Task: estimate the PBEsol ΔSCF on r²SCAN+rVV10 geometries result for a surface Al atom (bonded to 6 O; 0.7 Å below the adsorbate-free surface's top heavy atom) beside reacted SiMeCl3 (split into CH3Cl2Si (on Al and O) and Cl (on Al)) on bare α-Al2O3(0001) (coverage 0.73 per nm²) (remark: its lab check passed, but had no case like this; its calibration, in a metal, may not carry over; other products may be lower).
Answer: Al 2p3/2 BE (vs. E_vac of the adsorbate-free surface, one-point calibration to experiment) 78.62 eV

Task: estimate the r²SCAN+rVV10 result for zinc blende GaN doped with 4.17% Sc on the cation sites (zero external stress, random alloy modelled by one Ga₄₆Sc₂N₄₈ SQS).
Answer: unit-cell edge length a 4.505 Å